Computed values

According to HSE06, Al2Cu2Si5Se10 (space group C2) has a calculated band gap of 2.09 eV.
At the HSE06 level, Sn15AlCd7MoMg8As32 (space group P-4) shows a calculated band gap of 0.76 eV.
At the HSE06 level, the copper titanium sulfide Cu4TiS4 (space group I-42m) shows a calculated band gap of 2.50 eV.
According to B3LYP, Sr2HgTiV2O10 (space group P-1) has a calculated band gap of 4.22 eV.